Calculated properties

[r²SCAN] Mg3Sc (space group P-3m1) (remark: the magnetic order is undecided): magnetic moment = 0.13 Bohr magnetons per atom
[r²SCAN+U] NaVTeO6 (space group R3): density ρ = 4.87 g/cm³, energy relative to competing phases = 132 meV per atom
[VASP (PBEsol with hybrid band edges)] GaAs:Be (N_Be = 10^18.85 cm⁻³, T_growth = 1000 °C, anion share = 0): log10 of the hole concentration in cm⁻³ = 18.85, log10 of the compensating charge density in cm⁻³ = 15.29, decimal logarithm of the solubility in atoms per cubic centimetre = 19.70, dopant chemical potential relative to saturation = -0.435 eV
[r²SCAN] InNi2Y2 (space group Cmmm): atomic volume = 20.3 Å³ per atom
[PBE bands matched to HSE06, with golden-rule ionisation and PBE phonon scattering in an energy-diffusion equation] GaAs region 0.6 µm thick with a doping level of 1 × 10¹⁵ cm⁻³: E(α_p = 10⁴ cm⁻¹) = 0.296 MV/cm
[r²SCAN+rVV10] dolomite-type barium titanium borate: density ρ = 4.24 g/cm³, energy relative to competing phases = 7 meV per atom, cohesive energy (E_coh) = 6.78 eV per atom
[r²SCAN] SnMoO5 (space group P-1): calculated E_g (direct) = 2.76 eV
[r²SCAN+rVV10] PdSr (211) surface (space group Pm-3m): work function Φ = 2.75 eV